Calculated properties

With r²SCAN, we obtain for orthorhombic zirconium nickel silicide ZrNiSi$_{2}$ (Pmc2$_{1}$, #26) ((100) biaxial strain, ε = +0.5%) a lattice constant a of 2.935 Å, a lattice constant b of 6.848 Å, a lattice constant c of 5.994 Å, a density of 5.681 g/cm³, a mean distance to the nearest neighbour of 2.448 Å and a shortest distance from Zr to its first shell of neighbours of 2.747 Å.
With GGA-PBE, we obtain for K4Li2AsP (Amm2) (+3% biaxial strain in the (001) plane) a lattice constant a of 6.115 Å, a lattice constant b of 10.33 Å, a lattice constant c of 7.842 Å, a density of 1.851 g/cm³, a mean distance to the nearest neighbour of 2.935 Å and a shortest distance from Li to its first shell of neighbours of 2.395 Å.
With GGA-PBE, we obtain for tetragonal hafnium zirconium oxide Hf$_{3}$ZrO$_{8}$ (P$\bar{4}$m2, #115) (under an applied pressure of 12 GPa) a lattice constant a of 3.543 Å, a lattice constant c of 10.18 Å, a density of 9.805 g/cm³, a mean distance to the nearest neighbour of 2.064 Å and a mean distance from the Zr site to its 4 nearest neighbours of 2.072 Å.
With GGA-PBE, we obtain for K2TaVO6 (P4/mmm) (at 10 GPa) a lattice constant a of 3.892 Å, a lattice constant c of 7.711 Å, a density of 5.774 g/cm³, a mean distance to the nearest neighbour of 2.067 Å and a mean distance from the V site to its 6 nearest neighbours of 1.917 Å.
With GGA-PBEsol, we obtain for monoclinic intermetallic Hf$_{4}$AuAgAl$_{6}$ (C2/m, #12) ((001) biaxial strain, ε = -2%) a lattice constant a of 8.815 Å, a lattice constant b of 5.181 Å, a lattice constant c of 9.232 Å, a density of 9.845 g/cm³, a mean distance to the nearest neighbour of 2.715 Å and a shortest distance from Ag to its first shell of neighbours of 2.556 Å.
Calculations on tetragonal intermetallic Nb$_{3}$MoCo$_{8}$ (P$\bar{4}$m2, #115) with GGA-PBE yield a lattice constant a of 4.743 Å, a lattice constant c of 6.706 Å, a density of 9.313 g/cm³, a mean distance to the nearest neighbour of 2.487 Å, a shortest distance from Nb to its first shell of neighbours of 2.704 Å and a longest distance from Nb to its first shell of neighbours of 2.954 Å.
Calculations on cubic BaSrHfZrO$_{6}$ (F$\bar{4}$3m, #216) with GGA-PBEsol yield a lattice constant a of 8.293 Å, a density of 6.879 g/cm³ and a mean distance to the nearest neighbour of 2.241 Å.
With GGA-PBEsol, we obtain for monoclinic niobium molybdenum selenide NbMo$_{2}$Se$_{4}$ (C2/m, #12) (under uniaxial strain of +1% in the [001] direction) a lattice constant a of 13.70 Å, a lattice constant b of 3.237 Å, a lattice constant c of 6.335 Å, a density of 7.777 g/cm³, a mean distance to the nearest neighbour of 2.540 Å and a shortest distance from Se to its first shell of neighbours of 2.492 Å.